Simulation summary

[rev-vdW-DF2] CH3 adsorbed on a silicon-terminated NiSi2(111) slab precovered with 9.5 chlorine atoms per nm², periodic surface cell of 1.15 square nanometres (remark: the surface itself rearranges; the layer rearranges into a higher form than its reference, and a lower one may exist): q_ads (Bader) = -0.56 e, ΔΦ (after minus before adsorption) = -0.18 eV, highest unscaled harmonic adsorbate frequency ω_max = 3057 1/cm